hexagonal YCo₅ [P6/mmm], under biaxial strain of +2.25% in the (0001) plane, other dimensions fixed by GGA-PBE => density of states within about 0.2 eV of the Fermi level 1.567 states/eV per atom, spin polarisation near the Fermi level -79.77 %, largest spin moment on one atom 1.573 μB [measured: unstrained YCo5 (CaCu5 type, P6/mmm): ordered moment 1.72 μB (for Co, 3g site, neutron diffraction)]
β-Ta [P42/mnm], -0.5% biaxial strain in the (001) plane by GGA-PBE => density of states within about 0.4 eV of the Fermi level 0.885 states/eV per atom, energy relative to the unstrained cell 0.887 meV/atom, mean in-plane stress, positive in tension -1.435 GPa